Computed values

1. adsorbate-free (111) surface of CoSi2 with Si/Co/Si as its top three atomic layers, intact adsorbed AlMe3, 0.91 nm⁻² coverage: r2SCAN on r2SCAN+rVV10 geometries (remark: at best metastable, as a reacted form is lower) work function of the adsorbate-covered surface 4.92 eV
2. bare (010) surface of NiSi (space group Pnma, b < a and b < c), S atom (in CH3S; bonded to C, and to 2 Si of the surface) of reacted MeSH (split into CH3S (on Si) and H (on Si)), 0.89 nm⁻² coverage: r2SCAN+rVV10 (remark: the thin slab distorts; the surface is metastable, as it has a lower form; other products may be lower) bond length d(S-C) 1.82 Å, shortest adsorbate–surface S–Si distance 2.29 Å, d_max(S–Si_surf) 2.33 Å, height relative to the topmost heavy atom of the surface before adsorption 1.6 Å
3. amorphous Ta2O5, reaction Ta-O + H2O → Ta-OH + H-O of one molecule with one Ta-O bond, at one 2.07 Å bond picked as typical, with the attacked Ta bonded to 6 O, and the leaving O to 3 Ta at angles of 106° and 106° to the bond: PBE0-D3(BJ) on r2SCAN+rVV10 geometries (remark: a learned potential made the glass) calculated E_g (Γ point, unreacted cell without the molecule) 5.48 eV, calculated Γ-point band gap of the supercell in the pre-reaction complex 5.49 eV
4. tetragonal rutile SnO2, V_{Sn}, spin-1/2 center with charge -3 and roughly C1 symmetry: r2SCAN on HSE06 geometries total oxygen spin population 1.02 electrons, total tin spin population -0.02 electrons